First-principles data

Formula & Symmetry & Case & Method & Remark & Result \\
\hline
pristine aluminum (111) substrate & - & Si atom (in C3H9Si; bonded to 3 C, and to Al of the surface) of the adsorbed product of the step SiHMe3 → SiMe3* + H*, θ = 0.91 nm⁻² & r2SCAN on r2SCAN+rVV10 geometries & the product may have lower forms & Bader charge of Si (ground state) 1.66 e; Bader charge of Si (with the core hole, counting its charge) 0.99 e; adsorbate's gain of Bader electrons with the core hole (which overstates the charge transfer) 0.60 \\
p(2×2) asymmetric-dimer reconstruction of clean Si(100) & - & surface Si atom (bonded to 3 Si, and to N of the adsorbate; 0.2 Å below the adsorbate-free surface's top heavy atom) beside reacted Ta(NtBu)(NEt2)3 (split into C12H29N3Ta (on Si) and C4H10N (on Si)), θ = 0.42 nm⁻² & r2SCAN on r2SCAN+rVV10 geometries & other products may be lower & Bader charge of Si (ground state) 0.91 e; Bader charge of Si (with the core hole, counting its charge) -0.19 e \\
beta-Si3N4 & P63/m & Mg on Si's site next to Si on N's site, charge -1, on the N site with 3 Si at 1.73 Å, atom: Si with 2 N at 2.11 to 2.71 Å, 2 Si at 2.18 to 2.19 Å and 1 Mg at 2.50 Å, part of the defect & r2SCAN & - & Bader charge of Si (ground state) 1.06 e; change in the Bader charge of Si (from the perfect crystal) -2.02 e \\
adsorbate-free (111) surface of CoSi2 with Si/Co/Si as its top three atomic layers & - & surface Si atom (bonded to 4 Co and Si, and to Ti of the adsorbate; 1.5 Å below the adsorbate-free surface's top heavy atom) beside reacted TiBr4 (split into Br3Ti (on Co and Si) and Br (on Co and Si)), θ = 0.91 nm⁻² & r2SCAN on r2SCAN+rVV10 geometries & other products may be lower & Bader charge of Si (ground state) 0.61 e; Bader charge of Si (with the core hole, counting its charge) -0.44 e \\
a-HfO2 with F coverage of 6.7 nm⁻² & - & Si atom (bonded to H and 3 C) of intact adsorbed SiHMe3, θ = 0.84 nm⁻² & r2SCAN on r2SCAN+rVV10 geometries & one small patch, and a learned potential made the glass; the surface is metastable, as it has a lower form & Bader charge of Si (ground state) 2.76 e; Bader charge of Si (with the core hole, counting its charge) 1.78 e; adsorbate's gain of Bader electrons with the core hole (which overstates the charge transfer) 0.11 \\
AlN & - & Si_Al–S_N pair, charge 0, atom: Si with 3 N at 1.81 to 1.82 Å, 2 Al at 2.41 to 2.42 Å and 1 S at 2.50 Å, part of the defect & r2SCAN & - & Bader charge of Si (ground state) 1.60 e \\
Mo & Im-3m & Si_Mo, 108 atoms in the defect-free supercell & r2SCAN & - & Bader charge of Si -0.55 e; shortest Si-Mo distance 2.74 Å; displacement of Si off the lattice site 0.00 Å; coordination number of Si 8; relaxation volume -3.1 Å³; isotropic value of the elastic dipole tensor -5.3 eV \\
bare, unpassivated (101) surface of the anatase polymorph of TiO2 & - & Si atom (bonded to 2 H and 2 Cl) of intact adsorbed SiH2Cl2, θ = 0.86 nm⁻² & r2SCAN on r2SCAN+rVV10 geometries & at best metastable, as a reacted form is lower & Bader charge of Si (ground state) 2.74 e; Bader charge of Si (with the core hole, counting its charge) 1.97 e; adsorbate's gain of Bader electrons with the core hole (which overstates the charge transfer) 0.10 \\
clean (10-10) surface of GaN & - & Si atom (in H4Si2; bonded to 2 H and Si, and to N of the surface; one of 2 alike) of reacted Si2H6 (split into H4Si2 (on N) and 2 × H (on Ga)), θ = 1.01 nm⁻² & r2SCAN on r2SCAN+rVV10 geometries & other products may be lower & Bader charge of Si (ground state) 2.02 e; Bader charge of Si (with the core hole, counting its charge) 1.16 e; adsorbate's gain of Bader electrons with the core hole (which overstates the charge transfer) 0.53 \\
alpha-Al2O3 & R-3c & Si on Al's site next to Zr on Al's site, charge 0, atom: Si with 3 O at 1.72 Å, part of the defect & r2SCAN & - & Bader charge of Si (ground state) 2.05 e \\
4H-SiC (11-20), clean & - & surface Si atom (bonded to 3 C, and to Cl of the adsorbate; 0.2 Å below the adsorbate-free surface's top heavy atom; one of 2 alike) beside reacted BCl3 (split into BCl2 (on C and Si) and Cl (on Si)), θ = 0.93 nm⁻² & r2SCAN on r2SCAN+rVV10 geometries & other products may be lower & Bader charge of Si (ground state) 2.74 e; Bader charge of Si (with the core hole, counting its charge) 1.92 e; range of the initial-state Si 2p3/2 shifts over the like atoms (highest less lowest) 0.14 eV \\
a-SiO2 with 2.1 OSiMe3/nm² and 2.1 OH/nm² & - & surface Si atom (bonded to O and 2 C, and to O of the adsorbate; 1.5 Å below the adsorbate-free surface's top heavy atom) beside reacted 2,2,6,6-tetramethyl-3,5-heptanedione (enol) (turned into C12H23O2 (with CH3 from the slab, on Si)), θ = 0.69 nm⁻² & r2SCAN on r2SCAN+rVV10 geometries & one small patch, and a learned potential made the glass; the surface is metastable, as it has a lower form; other products may be lower & Bader charge of Si (ground state) 3.01 e; Bader charge of Si (with the core hole, counting its charge) 2.59 e \\
adsorbate-free hexagonal La2O3(0001) & - & Si atom (bonded to N and 3 C; one of 2 alike) of intact adsorbed SiMe3(NHSiMe3), θ = 0.83 nm⁻² & r2SCAN on r2SCAN+rVV10 geometries & - & Bader charge of Si (ground state) 2.87 e; range of the initial-state Si 2p3/2 shifts over the like atoms (highest less lowest) 0.17 eV \\
amorphous SiO2 sandwiched between TiN(001) electrodes with 1.7 additional O atoms/nm² & - & Si atom (bonded to 4 O at 1.58 to 1.69 Å; bonded to the added O; 2.8 Å into the amorphous SiO2 from the electrode's outer plane) at interstitial O (1.8 Å into the amorphous SiO2 from the electrode's outer plane) in a stack & r2SCAN & one small model of the interface & Bader charge of Si (ground state) 3.35 e; gain of electrons on the atom with a core hole (in the bands within about 1 eV of the Fermi level) 0.01 \\